Calculated properties

otherwise hydrogen-terminated Si(001)-2×1 surface, reaction CH3* + H* → CH4(g) (recombinative desorption) at facing atoms of two dimer rows (Si-CH3 and Si-H), simulation cell of area 2.36 nm² by r2SCAN+rVV10 (remark: not checked against measurements) => reaction energy (to the separated products) 2.14 eV, reaction energy (to the adsorbed products, before desorption) 2.00 eV, desorption energy of the gaseous product 0.13 eV
COOH adsorbate on the Ru(10-15) slab with a pre-existing adlayer of 1.8 Cp rings/nm², A = 1.69 nm² by RPBE//rev-vdW-DF2 (remark: the same calculation in rev-vdW-DF2 missed its lab check on clean surfaces; the clean surface's cell may differ in width) => change in adsorption energy from the clean surface (positive if weaker) 0.08 eV
a single Nb adatom on bare NiSi(010), in the setting Pnma, whose b is the shortest axis by transition-state theory on RPBE with r2SCAN+rVV10's prefactor (remark: the same calculation in r2SCAN+rVV10 missed its lab check on barriers; probably depends on the cell's size; the thin slab distorts; the surface is metastable, as it has a lower form) => rate per path of hopping in the second easiest direction (25 °C) 2.2e-33 s⁻¹, rate per path of hopping in the second easiest direction (100 °C) 3.2e-24 s⁻¹, rate per path of hopping in the second easiest direction (250 °C) 9.1e-14 s⁻¹, rate per path of hopping in the second easiest direction (400 °C) 5.7e-08 s⁻¹
the reaction Sc(N(CH3)2)3(g) + SiH2Cl2(g) → ScSi(s) + 3 CH3NCH2(g) + 3/2 H2(g) + 2 HCl(g) by ωB97M(2) with measured sublimation enthalpies and rev-vdW-DF2's formation energy of the solid (remark: the same calculation in ωB97M-V missed its lab check) => reaction enthalpy at 298 K 3.67 eV
amorphous In-Ga oxide (In:Ga = 3:1), O atom (bonded to 3 In; 3.89 Å from the defect) at interstitial H (charge -1; as H on metal; nearest metals In at 1.8 Å, In at 1.9 Å, In at 2.9 Å, In at 3.2 Å and In at 3.3 Å) by HSE06 on r2SCAN geometries (remark: such values missed their lab check; a learned potential made the glass; usually not the lowest form at this charge) => quadrupole coupling C_Q of ¹⁷O 5.19 MHz
V_O–2F complex near the o-Hf0.5Zr0.5O2(100)/a-SiO2 interface, 5.7 angstroms inside the SiO2 (amorphous) from interface 1 by HISS (remark: one site in one model; not checked against measurements) => binding energy (positive if bound) relative to 2 free F atoms (charge 0 before and after) 11.62 eV, binding energy (positive if bound) relative to 2 free F atoms (Fermi level at the CBM of orthorhombic Hf0.5Zr0.5O2) 11.62 eV
clean rutile GeO2(110), ordered monolayer of the thiol C6H6S (R-SH → RS* + H*, R = phenyl, H* on a surface anion), 2.8 molecules/nm², 1 per cell by rev-vdW-DF2 (remark: this kind of calculation missed its lab check; sensitive to the slab's thickness; such tilts were far too large) => tilt of the tails from the surface normal 52 degrees
amorphous In-Ga-Zn oxide (In:Ga:Zn = 3:1:1), O atom (neighbours Zn at 2.01 Å (which has 4 O), In at 2.12 Å (5 O), In at 2.15 Å (5 O), In at 2.18 Å (5 O)), defect-free, quenched sample 6, 1 eV broadening, energy scale calibrated to ZnO's measured peak by LAK with a full core hole on r2SCAN geometries (remark: such values missed their lab check; a learned potential made the glass) => onset of the O K-edge absorption (where the cross-section reaches 0.25 Mb) 532.08 eV, centroid of the O K-edge absorption (over 528 to 548 eV) 538.39 eV, peak energy of the O K-edge absorption (1st of 2 peaks) 534.1 eV, peak energy of the O K-edge absorption (2nd of 2 peaks) 538.6 eV
RuSi (space group Pm-3m), interstitial Cu by optB86b-vdW on r2SCAN geometries (remark: not checked against measurements) => solution energy (against bulk Cu) 5.91 eV
TiN (space group Fm-3m), (100) cleavage with P replacing N atoms at the fracture plane, P coverage 2.79 nm⁻², i.e. 1 per 4 surface primitive cells, neutral supercell, 2.12 Å interplanar spacing at the cut, both fracture faces terminated by Ti and N by r2SCAN meta-GGA => rigid separation energy (at a rigid opening of 0.25 Å) 0.408 J/m², rigid separation energy (at a rigid opening of 0.38 Å) 0.755 J/m², rigid separation energy (at a rigid opening of 0.45 Å) 0.943 J/m², rigid separation energy (at a rigid opening of 0.65 Å) 1.443 J/m², rigid separation energy (at a rigid opening of 0.9 Å) 1.916 J/m², rigid separation energy (at a rigid opening of 1.4 Å) 2.453 J/m²
gaseous ReMe3, name: trimethylrhenium by binary-encounter-Bethe (BEB) theory on G0W0 levels//ωB97X-D3(BJ) (remark: not checked against measurements) => total electron-impact ionization cross section at 50 eV 17.8 Å², total electron-impact ionization cross section at 70 eV 18.2 Å², total electron-impact ionization cross section at 100 eV 17.3 Å², total electron-impact ionization cross section at 200 eV 13.3 Å², total electron-impact ionization cross section at 500 eV 7.63 Å², total electron-impact ionization cross section at 1000 eV 4.59 Å²
heterostructure of monolayer HfS2 on polar monolayer CuBiP2S6, HfS2(√3×√3)/polar layer(1×1), interlayer twist 30°, polar layer strained to commensurability, its Cu-free face at the interface, its dipole away from the interface by optB86b-vdW (remark: not checked against measurements) => interlayer spacing between the facing atomic planes 3.040 Å, electrostatic potential step (vacuum above minus below) -0.340 V
amorphous In2O3, O atom (neighbours In at 2.06 Å (which has 5 O), In at 2.07 Å (5 O), In at 2.07 Å (6 O); 2.51 Å from the defect) at an O vacancy (charge 0; the missing O was bonded to 4 In; nearest metals In at 1.9 Å, In at 2.0 Å, In at 2.4 Å, In at 2.5 Å and In at 3.6 Å), broadened by 1 eV, energy scale aligned to the experimental peak of ZnO by r2SCAN with half a core hole (remark: such values missed their lab check; a learned potential made the glass; it may ionize in a larger cell) => onset of the O K-edge absorption (where the cross-section reaches 0.25 Mb) 531.10 eV, centroid of the O K-edge absorption (over 528 to 548 eV) 538.38 eV, peak energy of the O K-edge absorption (1st of 2 peaks) 532.7 eV, peak energy of the O K-edge absorption (2nd of 2 peaks) 539.7 eV
Al3InAs4 (space group P-43m), Si dopant on an In site (Si_In), atomically ordered alloy by r2SCAN with HSE06 band edges (remark: a charge may not be stable; this method missed its lab check) => transition level above valence band (+1/-1) 2.05 eV, transition level below conduction band (+1/-1) 0.10 eV
3C-SiC (space group F-43m), Mg on Si's site, net spin 1 μB at charge -1 and 0 μB at charge -2 by DD-r2SCAN + one-dimensional multiphonon theory with HSE06 coupling (remark: such values missed their lab check badly, and real capture can be far faster) => direct multiphonon capture cross-section at 300 K (electron capture at charge -1) 1.2e-20 cm²
Ni_6/SiO2(101) (α-cristobalite, 2.4 OSiMe3 nm⁻², 2.4 OH nm⁻²), most stable structure located, not reacted with the substrate by r2SCAN+rVV10 (remark: this method missed its lab check; may include a change of the surface itself; an atom lies within the surface; rests on an intact structure that is metastable against reacting with the surface) => energy per atom relative to the bulk metal 2.14 eV, binding energy per atom against free atoms (positive if bound) 2.71 eV, energy to split into adsorbed clusters of 4 and 2 atoms 2.33 eV, energy to split into adsorbed clusters of 3 and 3 atoms 2.16 eV
Sc segregated to the Σ3 (112)[1-10] coherent twin STGB in body-centred cubic Mo, with 1.37 solute atoms per square nanometre by r2SCAN meta-GGA (remark: this method missed its lab check; the solute's site lies off the boundary plane) => segregation energy from its most stable site in bulk Mo (negative if bound) (most stable site) 0.00 eV
monoclinic HfO2, interstitial F atom complexed with a Ca dopant on a Hf site (F_i–Ca_Hf), total magnetization (μB): 1 for q = -2, 0 for q = -3, metastable minimum for q = -3 by DD-r2SCAN (remark: one charge is never the lowest (negative U); the host also self-traps holes; such values missed their lab check) => emission width at 0 K (hole capture at charge -3) 0.55 eV
diffusion of the interstitial N along the coincidence interface of C54 TiSi2(001) with Ru(0001), matched at 1:3 surface cells, rotated by 29.9°, Ru strained by 2% and 1.4%, with a the shortest axis and c the longest by RPBE (remark: the same calculation in r2SCAN missed its lab check; an idealized interface) => segregation energy from the same defect in bulk TiSi2 (negative if bound) -0.29 eV
CoSi2 (space group Fm-3m), CaF2-type, under uniaxial tensile stress along [211] by DFT (PBEsol) => true tensile stress (at 1% tensile strain) 2.05 GPa, true tensile stress (at 2.5% tensile strain) 4.98 GPa, true tensile stress (at 5% tensile strain) 9.29 GPa, true tensile stress (at 7.5% tensile strain) 12.6 GPa
the gas-phase protolysis Ru(CH3)Cp(CO)2 + N2H4 → Ru(NH2NH)(CH3)(CO)2 + CpH by ωB97M-V//ωB97X-D3(BJ) (remark: this method missed its lab check on transition metals' reaction enthalpies) => reaction enthalpy at 298 K 147.7 kJ/mol, Gibbs energy of reaction at 100 °C and 1 bar 139.8 kJ/mol, Gibbs energy of reaction at 200 °C and 1 bar 137.4 kJ/mol, Gibbs energy of reaction at 300 °C and 1 bar 135.0 kJ/mol, Gibbs energy of reaction at 400 °C and 1 bar 132.6 kJ/mol
amorphous phase of In-Ga-Zn-O with 1:3:6 cation stoichiometry, Ga atom (bonded to 4 O; 3.25 Å from the defect) at an O vacancy holding one H (charge +1; as H on metal; the missing O was bonded to 1 Ga and 3 Zn; nearest metals Ga at 1.8 Å, Zn at 2.0 Å, Zn at 2.3 Å, Zn at 2.8 Å and Ga at 3.4 Å) by r2SCAN meta-GGA (remark: not checked against measurements; a learned potential made the glass; without the cell's charged background, about 0.2 eV higher per unit of positive charge; with the core hole its sign may differ) => initial-state Ga 1s binding-energy shift (relative to its element's mean in the defect-free film) -0.09 eV, initial-state Ga 1s binding-energy shift (relative to the same atom without the defect) -0.10 eV
gaseous Si(SiMe3)F3, name: trifluoro(trimethylsilyl)silane by G0W0@ωB97X-D3(BJ)//ωB97X-D3(BJ) => binding energy of occupied level 7 (counted from the highest, with levels of like energy grouped) 15.1 eV, binding energy of occupied level 8 (counted from the highest, with levels of like energy grouped) 15.5 eV, binding energy of occupied level 9 (counted from the highest, with levels of like energy grouped) 16.1 eV, binding energy of occupied level 10 (counted from the highest, with levels of like energy grouped) 16.3 eV, binding energy of occupied level 11 (counted from the highest, with levels of like energy grouped) 17.3 eV, binding energy of occupied level 12 (counted from the highest, with levels of like energy grouped) 17.7 eV
borosilicate glass (BSG) with 4 B atoms per 15 Si atoms (Si30B8O72 cell), reaction Si-O + HCl → Si-Cl + H-O of one molecule with one Si-O bond, averaged over 3 representative bonds by r2SCAN on r2SCAN+rVV10 geometries (remark: barely checked against measurements; the glass is a bond-switching model; probably about 0.2 eV too low, to judge by coupled cluster on molecules) => transition-state energy (relative to the free gas and the empty glass) 1.81 eV, activation barrier (from the molecule's lowest state beside the bond) 1.64 eV
α-Al2O3 (space group R-3c), interstitial Rh, charge +2, spin 1/2, about Ci symmetry, nucleus: Al with 6 O at 1.81 to 2.08 Å, 2.86 Å from the atom with the most spin, mean of 2 alike by PBEsol on HSE06 geometries => quadrupole coupling eQVzz/h of ²⁷Al -2.38 MHz, net spin on the atom (in its Voronoi cell) -0.001 electrons
amorphous oxide of In and Ga in the atomic ratio 1:1, O atom (neighbours Ga at 1.85 Å (which has 4 O), Ga at 1.88 Å (5 O), In at 2.21 Å (5 O); 3.9 Å from the defect) at an O vacancy (charge +2; the missing O was bonded to 2 In and 1 Ga; nearest metals In at 2.1 Å, In at 2.7 Å, Ga at 3.0 Å, Ga at 3.0 Å and Ga at 3.2 Å), broadened by 1 eV, energy scale aligned to the experimental peak of ZnO by r2SCAN with half a core hole (remark: not checked against measurements; a learned potential made the glass; includes a lasting rearrangement of the glass) => peak cross-section of the O K-edge absorption (1st of 2 peaks) 1.12 Mb, peak cross-section of the O K-edge absorption (2nd of 2 peaks) 1.23 Mb
short-circuited capacitor of tetragonal P4mm PbTiO3 (001) between a SrO-terminated SrRuO3(001) bottom electrode and a Pd(001) top electrode, 17 cation planes thick, ending in TiO2, cubic perovskite SrRuO3 and fcc Pd strained to fit the film, abrupt single-domain model, polarized toward the top interface by HSE06 band edges on the r2SCAN+rVV10 line-up (remark: this method missed its lab check; sensitive to spin; a band edge is near the Fermi level in r2SCAN+rVV10, so carriers may spill into the film) => electron barrier (interface that the polarization points away from) 1.91 eV, electron barrier (interface that the polarization points toward) 0.52 eV, hole barrier (interface that the polarization points away from) 0.91 eV, hole barrier (interface that the polarization points toward) 2.29 eV
gaseous Ga(SiCl3)Cl2, name: dichloro(trichlorosilyl)gallium by binary-encounter-Bethe (BEB) theory on G0W0 levels//ωB97X-D3(BJ) (remark: not checked against measurements) => electron energy at the peak of the ionization cross section 70 eV
the reaction Rh(CH2CHCHCH2)(Cp)* + O* → Rh(CH2CHCHCH2)* + cyclo[CH(O)CHCHCHCH]* on Rh(100) by RPBE//rev-vdW-DF2 (remark: this method puts whole depositions too far uphill; an adsorbate's ring lies on the surface, and has nearly left its metal) => reaction energy (each species adsorbed separately) -0.31 eV
reaction Nb(CH3)3Cl2(g) + 9/4 SiH3CH3(g) → NbSi2(s) + 1/4 SiCl2(g) + 21/4 CH4(g) + 3/2 HCl(g), per Nb(CH3)3Cl2 consumed by ωB97M(2) with measured sublimation enthalpies and rev-vdW-DF2's formation energy of the solid (remark: the same calculation in ωB97M-V missed its lab check) => reaction enthalpy at 298 K -4.23 eV
hydroxylated monoclinic ZrO2(-111), with 4.5 bridging OH per nm², O atom (bonded to C and Hf, and to Zr of the surface) of intact adsorbed Hf(MeCp)2Me(OMe), coverage 0.75 per nm² by r2SCAN+rVV10 => bond length O-C 1.42 Å, bond length O-Hf 2.22 Å, bond length O-Zr (to the surface) 2.24 Å, height above the adsorbate-free surface's top heavy atom 1.1 Å
β-Si3N4, Mg dopant on a Si site complexed with a C dopant on a Si site (Mg_Si–C_Si), charge -1, spin 1/2, about C1 symmetry, nucleus: N with 2 Si at 1.70 Å, with the most spin by r2SCAN on HSE06 geometries (remark: in a test radical the isotropic part was over 25% off the all-electron value) => isotropic ¹⁴N hyperfine coupling a 45.7 MHz, axial ¹⁴N hyperfine coupling b (A∥ = a + 2b) 31.3 MHz